Simulation summary

Q: What does HSE06 hybrid DFT give for C8H11Cl2CuN2 in #2?
A: The computed minimum direct band gap is 3.49 eV and the computed band gap with SOC is 3.44 eV.

Q: What does r²SCAN+rVV10 give for LiTlPo in #129?
A: The computed minimum direct band gap is 1.53 eV and the computed band gap with SOC is 0.61 eV.

Task: estimate the r2SCAN meta-GGA result for AgPdInF6 in #102.
Answer: computed minimum direct band gap 1.37 eV

Q: What does r²SCAN+rVV10 give for C12H28Cs2MgN12O22 in #2?
A: The computed minimum direct band gap is 5.04 eV.

Q: What does HSE06 hybrid DFT give for C15H18O5S2 in Cc?
A: The computed minimum direct band gap is 4.88 eV and the computed band gap with SOC is 4.88 eV.

Q: What does HSE06 hybrid DFT give for Mn2TiS6 in #164?
A: The computed minimum direct band gap is 0.98 eV.

Task: estimate the r²SCAN+rVV10 result for Cs2TlIF2 in P4/mmm.
Answer: computed minimum direct band gap 2.23 eV and computed band gap with SOC 2.01 eV

Q: What does HSE06 hybrid DFT give for MgFeCr4O8 in Cm?
A: The computed minimum direct band gap is 2.81 eV.

Task: estimate the HSE06 hybrid DFT result for K3CdPu2O9 in #164.
Answer: computed minimum direct band gap 2.43 eV

Q: What does HSE06 hybrid DFT give for CsPb3Br7 in C2/m?
A: The computed minimum direct band gap is 3.40 eV, the computed band gap with SOC is 2.81 eV and the computed smallest direct gap including spin–orbit coupling (SOC) is 2.85 eV.

Task: estimate the HSE06 hybrid DFT result for CrSnIrO6 in #102.
Answer: computed minimum direct band gap 1.17 eV

Task: estimate the HSE06 hybrid DFT result for CsCaTbCl6 in #149 (remark: 4f levels left out).
Answer: computed minimum direct band gap 7.01 eV